DFT results

| Formula | Space group | expt. | Theory | Result |
|---|---|---|---|---|
| MgCuIn2 | Cmcm | - | r2SCAN | reflectivity at 450 nm 77 %; reflectivity at 550 nm 72 %; reflectivity at 633 nm 69 %; reflectivity at 650 nm 70 % |
| KCuTeSe3 | P2_1/m | - | r2SCAN+rVV10 | ε_2^inter(0.5 eV) 0.96; ε_2^inter(0.75 eV) 1.6; ε_2^inter(1 eV) 4.2; ε_2^inter(1.25 eV) 3.6; ε_2^inter(1.5 eV) 8.3; ε_2^inter(2 eV) 11 |
| Na2LiTl3I6 | C2/m | - | r2SCAN+rVV10 | mean atomic volume 36.1 Å³/atom |
| C12H14Cl4N2O2U | P-1 | - | r2SCAN with spin–orbit coupling | energy separation of the spin-split valence bands 0.00 meV; linear spin-splitting coefficient for holes 0.00 eV Å; conduction-electron spin splitting 0.00 meV; spin-splitting parameter α of the conduction band 0.00 eV Å |
| LiAg2CaBr6 | P-1 | - | HSE06 | calculated minimum direct band gap 0.49 eV |
| Mo2N | Pmmn | - | r2SCAN | reflectivity at 450 nm 57 %; reflectivity at 550 nm 55 %; reflectivity at 633 nm 54 %; reflectivity at 650 nm 55 % |
| AcBiOSe2 | P4/nmm | - | HSE06 | calculated minimum direct band gap 1.03 eV; calculated SOC-corrected band gap 0.48 eV; calculated direct band gap with SOC 0.48 eV |
| PbIn2PuO8 | Cmmm | - | r2SCAN | hole effective mass along a 5.2 m₀; hole effective mass along the b axis 9.8 m₀; c-axis hole effective mass 25 m₀ |
| Mg2Sc3TiS8 | R-3m | - | r2SCAN | n-type DOS effective mass 0.76 m₀; effective density of states in the conduction band at 300 K 1.7e+19 cm^-3; energy offset of the next same-spin conduction band 0.00 eV; spin splitting between the conduction band edges 0.31 eV; effective mass of holes 4.5 m₀; hole density-of-states effective mass 6.6 m₀ |
| K2CrF8 | C2/m | - | r2SCAN shifted to the HSE06 gap | refractive index n (λ → ∞) 1.58; electronic contribution to the dielectric constant 2.48; 589 nm refractive index 1.63; static electronic birefringence 0.137; 589 nm birefringence 0.174; optical absorption edge at 1 μm⁻¹ (direct transitions only) 2.39 eV |
| PbMgPuO6 | P-31c | - | r2SCAN | electron occupation of the 6s subshell per lead atom 1.4; occupied Pb 6s band center relative to the Fermi level -6.43 eV; electron occupation of the 6p subshell per lead atom 0.8; occupied Pb 6p band center relative to the Fermi level -4.51 eV; electron occupation of the 6d subshell per plutonium atom 1.6; occupied Pu 6d band center relative to the Fermi level -4.59 eV |
| MgHfPt2 | Cmcm | - | r2SCAN | unscreened Drude plasma frequency ħω_p 5.81 eV; minimum unscreened plasma energy over polarizations 5.71 eV; lowest plasmon energy 13.24 eV; −ε_1/ε_2 at 633 nm 1.0; solar energy absorption of an opaque layer 34 %; daylight transmittance of a 10 nm film 47 % |
| Sr2AuGa | P21/m | - | r2SCAN | Au–Ga nearest-neighbor distance 2.64 Å; Sr–Au nearest-neighbor distance 3.21 Å; Sr–Ga nearest-neighbor distance 3.22 Å |
| TlAgSnBr6 | P-31c | - | r2SCAN+rVV10 | electric field gradient V_zz at Tl -1.39 ×10²¹ V/m²; electric field gradient asymmetry η at the thallium nucleus 0.00; electric field gradient V_zz at Ag 1.84 ×10²¹ V/m²; electric field gradient asymmetry η at the silver nucleus 0.00; electric field gradient V_zz at Sn -0.128 ×10²¹ V/m²; electric field gradient asymmetry η at the tin nucleus 0.00 |
| KVO3 | Pbcm | density 2.848 g/cm³ (orthorhombic, calculated from measured cell, X-ray density) | r2SCAN | E_hull 0.0 meV/atom; cohesive energy of the solid 5.35 eV/atom; density 2.93 g/cm3 |
| Rb2NpZrO6 | Fm-3m | - | r2SCAN | n-type DOS effective mass 9.9 m₀; effective density of states in the conduction band at 300 K 7.8e+20 cm^-3; energy offset of the next same-spin conduction band 0.00 eV; hole density-of-states effective mass 38 m₀; N_v at 300 K 5.8e+21 cm^-3; spacing between the uppermost valence band and the next one of like spin 0.40 eV |
| Ca2Ni3Cu4 | Fmmm | - | r2SCAN | real permittivity ε′ at 633 nm -7.9; absorptive part ε_2 of the complex permittivity for 633 nm light 16 |
| BaMnS3 | P6_3/mmc | - | r2SCAN shifted to the HSE06 gap | calculated absorption threshold measured from the band-gap energy 0.61 eV; optical absorption edge at 10 μm⁻¹ (direct transitions only) 1.72 eV; direct contribution to the absorption coefficient at 589 nm 17 per μm; ideal PCE at 0.5 μm absorber thickness (direct transitions only) 13.4 % |
| Co5Pt | Amm2 | - | r2SCAN | N(E_F) 0.79 per eV per atom |
| Mn2Pd5Pt5 | C2/m | - | r2SCAN | magnetic moment per atom 0.00 μ_B/atom |
| SiAsS | P-1 | - | r2SCAN+rVV10 | effective mass of holes at 10° to the c-axis 0.75 m₀; m* of holes at 15° from the normal to (100) 1.2 m₀; effective hole mass at 8 degrees from the direction perpendicular to the a–c plane 3.5 m₀ |
| YTaRh2Sb2 | Pmn2_1 | - | r2SCAN | heat of formation -0.91 eV/atom |
| SrPb5Te6 | C2/m | - | r2SCAN+rVV10 | electric field gradient V_zz at Sr -0.178 ×10²¹ V/m²; electric field gradient asymmetry η at the strontium nucleus 0.37; Sr quadrupolar coupling constant C_Q (absolute value) 1.31 MHz; highest Sr NQR frequency 0.217 MHz |
| orthorhombic Li2NiO2 | - | - | r2SCAN+U | energy separation ΔE to the next valence band 0.33 eV |